{"compound": "LiBeAs", "space_group": "P4/nmm", "system": "(100) in-plane biaxial strain of -1.5%", "method": "PET-OMat-S (machine-learned potential)", "energy relative to the unstrained cell [meV/atom]": 2.962, "mean in-plane stress, positive in tension [GPa]": -2.183}
{"compound": "Sr2CdH6", "space_group": "Fm-3m", "system": "using the Ba2CdH6 cell parameters", "method": "HSE06", "theoretical smallest direct gap [eV]": 2.015}
{"compound": "As2CuO4", "space_group": "P4/ncc", "method": "HSE06", "remark": "not the ground state", "largest spin moment on one atom [μB]": 0.718}
{"compound": "MgBiO3", "space_group": "R-3", "system": "+2% biaxial strain in the (10-10) plane, other dimensions held", "method": "r²SCAN", "theoretical band gap [eV]": 0.97}
{"compound": "NaScBi2O6", "space_group": "R3", "system": "-3% biaxial strain in the (0001) plane", "method": "GGA-PBEsol", "volume [Å³/atom]": 13.6}
{"compound": "Al4NAs3", "space_group": "Amm2", "method": "r²SCAN", "remark": "without LO-TO splitting", "top optical phonon [cm-1]": 555}
{"compound": "Li5Pt", "space_group": "P4/mmm", "method": "TPSS", "density of states within about 0.2 eV of the Fermi level [states/eV per atom]": 0.357}
{"compound": "Ba4SbTe2Cl", "space_group": "I4/mmm", "method": "r²SCAN+D4", "energy of formation [eV/atom]": -2.01}
{"compound": "WNb2Al", "space_group": "P4/mmm", "method": "HSE06", "energy of formation [eV/atom]": -0.16}
{"compound": "CsFeF6", "space_group": "R-3m", "method": "rSCAN", "remark": "doubtful", "mean electron mass [m_e]": 7.83}
{"compound": "Hf2NbC2N", "space_group": "I4mm", "system": "using the Hf2ZrC2N cell parameters", "method": "EV93", "resistivity times mean free path, ρλ (along c) [10⁻¹⁶ Ω m²]": 17.98}
{"compound": "Rb2WOCl5", "space_group": "I4mm", "system": "+1.5% uniaxial strain along [001]", "method": "MS-PBEl", "density of states within about 0.2 eV of the Fermi level [states/eV per atom]": 0.450}